crystal & symmetry & method & remark & result \\
\hline
BiAg$_2$Sr$_2$Sb & P$\bar{6}$m2, No. 187 & r²SCAN+rVV10 & - & occupation n_5s per Sb atom 1.7; band center ε_5s − E$_F$ of occupied Sb states -9.95 eV; occupation n_5p per Sb atom 4.6; band center ε_5p − E$_F$ of occupied Sb states -2.75 eV \\
LuLiRb$_2$Cl$_6$ & Fm$\bar{3}$m, No. 225 & r²SCAN+rVV10 & - & electron band mass 1.50 mₑ \\
InMgLa$_2$ & P4/mmm, No. 123 & r2SCAN meta-GGA & - & Mg quadrupolar coupling constant C$_Q$ (absolute value) 1.67 MHz; position of the highest-frequency peak in the magnesium NQR spectrum 0.502 MHz; V$_{zz}$ at the In nucleus 1.03 ×10²¹ V/m²; η$_Q$(In) 0.00; In quadrupolar coupling constant C$_Q$ (absolute value) 19.3 MHz; position of the highest-frequency peak in the indium NQR spectrum 3.21 MHz \\
Ga$_4$Rh$_2$Ru & I4/mmm, No. 139 & r2SCAN meta-GGA & - & mean interband ε″ (800–2500 nm) 31 \\
C$_{10}$H$_{17}$BN$_4$O$_5$ & P2$_1$, No. 4 & r²SCAN+rVV10 & - & closest H–O contact distance 0.98 Å; closest H–N contact distance 1.02 Å; closest C–H contact distance 1.08 Å; closest C–N contact distance 1.16 Å; closest H–B contact distance 1.20 Å; closest C–O contact distance 1.23 Å \\
PuCsH$_2$Cl$_8$ & P$\bar{1}$, No. 2 & r²SCAN+rVV10 & - & effective mass of holes at 19° to the c-axis 18 mₑ; m* of holes at 8° from the normal to (100) 46 mₑ \\
LiFr$_2$H$_3$ & Cmcm, No. 63 & HSE06 hybrid DFT & - & calculated direct gap E$_g$^dir 3.78 eV; calculated band gap including spin-orbit coupling 3.68 eV; calculated smallest direct gap including spin–orbit coupling (SOC) 3.73 eV \\
CuIrNa$_2$H$_6$ & P$\bar{3}$m1, No. 164 & r2SCAN meta-GGA & - & closest Ir–H contact distance 1.68 Å; closest Cu–H contact distance 1.97 Å; closest Na–H contact distance 2.50 Å \\
InYLa$_2$O & P4/mmm, No. 123 & r²SCAN+rVV10 & - & Im ε$_{inter}$ at ħω = 3 eV 8.9; Im ε$_{inter}$ at ħω = 5 eV 5.3 \\
V$_2$RhS$_4$ & C2/m, No. 12 & r2SCAN meta-GGA & - & Rh 4d contribution to N(E$_F$) in states per eV per Rh atom 0.65; V 3d contribution to N(E$_F$) in states per eV per V atom 0.91; S 3p contribution to N(E$_F$) in states per eV per S atom 0.15 \\
Ba2Pt6GaSn & C2/m & r2SCAN meta-GGA & - & E$_f$ -0.75 eV per atom \\
RhMg$_8$ & I4/mmm, No. 139 & r2SCAN meta-GGA & metallic, and in good metals electrons carry most of the heat & Pugh's ductility index (B/G) 1.83; longitudinal wave speed c$_L$ 5.49 km s⁻¹; v$_t$ 3.09 km s⁻¹; average sound velocity 3.43 km s⁻¹; Debye characteristic temperature 376 K; amorphous limit of the lattice thermal conductivity 0.88 W/(m·K) \\
C$_{22}$H$_{29}$BO$_4$ & P1, No. 1 & r²SCAN+rVV10 & - & closest C–H contact distance 1.08 Å; closest C–O contact distance 1.21 Å; closest B–O contact distance 1.37 Å; nearest-neighbour spacing d(C–C) 1.37 Å \\
Pd$_4$Ti$_3$P$_4$ & Pm, No. 6 & r2SCAN meta-GGA & - & total solar absorptance of an opaque surface 46 %; luminous transmittance of a 10 nm thick film 21 %; spectral width of the hyperbolic regime 0.00 eV; mean interband ε″ (800–2500 nm) 33 \\
Pu$_2$GaBa$_3$O$_9$ & P$\bar{3}$m1, No. 164 & r2SCAN meta-GGA & - & μ_0M_s 0.36 T; spin polarization at the Fermi level 100 % \\
Rb$_3$PO$_3$S & R3c, No. 161 & r2SCAN meta-GGA & - & S quadrupolar coupling constant C$_Q$ (absolute value) 24.8 MHz; position of the highest-frequency peak in the sulfur NQR spectrum 12.4 MHz \\
ZrNa$_2$RbF$_8$ & P2/m, No. 10 & r2SCAN meta-GGA & - & calculated VBM–CBM gap 2.55 eV \\
GaSc$_4$TeSe$_2$ & P2/m, No. 10 & r2SCAN meta-GGA & - & plasma frequency 3.36 eV; rms band velocity at the Fermi level 4.73 ×10⁵ m/s; bulk resistivity × electron mean free path 21.7 ×10⁻¹⁶ Ω m²; minimum plasma frequency 2.85 eV; maximum plasma energy ħω_p 3.73 eV; resistivity × MFP along the best axis 16.9 ×10⁻¹⁶ Ω m² \\
Al$_8$Fe$_4$Nd & I4/mmm, No. 139 & r2SCAN meta-GGA & - & occupation n_5d per Nd atom 2.7; band center ε_5d − E$_F$ of occupied Nd states -2.63 eV; occupation n_3d per Fe atom 6.9; band center ε_3d − E$_F$ of occupied Fe states -2.29 eV; occupation n_3p per Al atom 2.2; band center ε_3p − E$_F$ of occupied Al states -3.75 eV \\
C$_{26}$H$_{34}$Cl$_2$N$_6$O$_4$ & P$\bar{1}$, No. 2 & r²SCAN+rVV10 & - & electron band mass 41.00 mₑ \\
KCl2 & C2/m & r²SCAN+rVV10 shifted to the HSE06 gap & - & refractive index n (λ → ∞) 1.79; optical dielectric constant 3.21; refractive index at 589 nm 1.90; long-wavelength birefringence 0.736; double refraction for 589 nm light 0.955; direct absorption onset at α = 1 μm⁻¹ 3.72 eV \\
InAuMgSc & F$\bar{4}$3m, No. 216 & r2SCAN meta-GGA & - & mean Bader basin volume V$_{Bader}$ of Sc 11.9 Å^3; mean Bader basin volume V$_{Bader}$ of Mg 6.2 Å^3; mean Bader basin volume V$_{Bader}$ of Au 32.2 Å^3; mean Bader basin volume V$_{Bader}$ of In 29.3 Å^3 \\
Mg$_3$K$_2$F$_8$ & C2/m, No. 12 & r2SCAN meta-GGA & - & m$_h$* along b 7.1 mₑ; m$_h$* (∥ a) 35 mₑ \\
C$_{15}$H$_8$Br$_2$N$_2$ & P$\bar{1}$, No. 2 & r²SCAN+rVV10 & - & conduction-band effective mass 13° off the bc-plane normal 3.7 mₑ; conduction-band effective mass at 2° to the b direction 14 mₑ \\
Zn$_9$Ni$_6$YCa$_2$ & P6/mmm, No. 191 & r2SCAN meta-GGA & - & Ca 3d contribution to N(E$_F$) in states per eV per Ca atom 0.43; Y 4d contribution to N(E$_F$) in states per eV per Y atom 0.58; Ni 3d contribution to N(E$_F$) in states per eV per Ni atom 0.59; Zn 3d contribution to N(E$_F$) in states per eV per Zn atom 0.013 \\
C$_8$H$_{16}$Cl$_2$CuHg$_2$N$_8$ & P$\bar{1}$, No. 2 & r²SCAN+rVV10 & - & mean net atomic charge of Cu from Bader analysis 1.06 e; mean net atomic charge of Hg from Bader analysis 0.84 e; mean net atomic charge of C from Bader analysis 0.60 e; mean net atomic charge of N from Bader analysis -1.24 e; mean net atomic charge of H from Bader analysis 0.24 e; mean net atomic charge of Cl from Bader analysis -0.68 e \\
Na2Ca3NpO6 & C2/m & r2SCAN meta-GGA & - & unsigned on-site spin magnetic moment (Np, w/ SOC) 2.47 Bohr magnetons \\
CoNaCl$_4$ & P$\bar{1}$, No. 2 & r²SCAN+U & - & density of states effective mass for electrons 8.2 mₑ; N$_c$ at 300 K 5.9e+20 per cm³; energy separation to the next conduction band of the same spin 0.00 eV; m$_h$ 8.5 mₑ; valence-band density-of-states effective mass 7.4 mₑ; effective density of states at the valence band edge at 300 K 5e+20 per cm³ \\
PuPa$_2$Li$_3$Se$_6$ & C2/m, No. 12 & HSE06 hybrid DFT & HSE06 closes the semilocal gap, though in our runs on magnetic salts it nearly always widened so narrow a gap, so its electrons may have settled in another state & calculated VBM–CBM gap 0.00 eV \\
Ga$_6$CuRhBa$_2$ & R$\bar{3}$m, No. 166 & r2SCAN meta-GGA & - & R(450 nm) 56 %; R(550 nm) 59 %; R(633 nm) 57 %; R(650 nm) 56 % \\
PdNa$_2$SeS & Cmc2$_1$, No. 36 & r²SCAN + spin-orbit coupling & - & SOC-induced valence-band spin splitting 6 meV; valence-band spin-splitting coefficient α 0.12 eV Å; conduction-band spin splitting 33 meV \\
CaBaSbF$_7$ & P2$_1$/c, No. 14 & r2SCAN meta-GGA & - & occupation n_2p per F atom 5.7; fluorine 2p band centre (filled states only, valence band top at zero) -2.93 eV \\